Pt3PdSi4 (Pm, #6), ε_biax = -1.2% in the (100) plane / SevenNet-0 (machine-learned potential) / strain energy per atom 2.361 meV/atom / average in-plane stress (tensile positive) -2.051 GPa
YLiSi (P-62m, #189), ε_biax = -1.2% in the (0001) plane / PET-OMat-S (machine-learned potential) / strain energy per atom 1.763 meV/atom / average in-plane stress (tensile positive) -1.209 GPa
HfWO5 (Pmn21), -2% biaxial strain in the (010) plane / GGA-PBE / strain energy per atom 15.62 meV/atom / average in-plane stress (tensile positive) -8.665 GPa
high cristobalite (SiO2), uniaxially strained by +1.2% along [111] / GGA-PBEsol / strain energy per atom 1.532 meV/atom / applied uniaxial stress (σ > 0 for tension) 2.477 GPa
NaGa4 (I4/mmm, #139), uniaxially strained by +1% along [001] / PET-OMat-S (machine-learned potential) / strain energy per atom 0.476 meV/atom / applied uniaxial stress (σ > 0 for tension) 0.755 GPa
antiperovskite Fe3PdN, ε_biax = +3% in the (001) plane / GGA-PBEsol (remark: doubtful) / strain energy per atom 22.32 meV/atom
Ba3HfTi2O9 (Cmmm, #65), uniaxially strained by -1% along [100] / GGA-PBE / strain energy per atom 1.209 meV/atom / applied uniaxial stress (σ > 0 for tension) -2.673 GPa
hydrophilite (CaCl2), ε_biax = +2% in the (100) plane / GGA-PBEsol / strain energy per atom 2.428 meV/atom / average in-plane stress (tensile positive) 0.764 GPa